Task: estimate the DFT-LDA result for a free-standing 2D crystal of indium monotelluride (InTe) [P63/mmc] (1 monolayer).
Answer: E_f -0.23 eV/atom

Task: estimate the DFT (PBE) result for a neutral Ta vacancy (site 2 of 2) in TiTa2NbC4 [R3m] (32-atom cell, from the pure elements) (remark: doubtful: it includes the strain energy of another functional's geometry).
Answer: defect formation energy 4.57 eV

Task: estimate the DFT (PBEsol) result for Pb substituting for Ga in ThGa2 [P6/mmm] (under -0.75% of biaxial strain in the (0001) plane, 1 in 16) (remark: doubtful).
Answer: density of states within about 0.4 eV of the Fermi energy 0.495 states/eV per atom

Q: What does DFT-LDA give for a (101) thin film of Th2Cu (~9 Å thick, outermost Cu replaced by Ag)?
A: The density of states within about 0.2 eV of the Fermi energy is 1.345 states/eV per atom.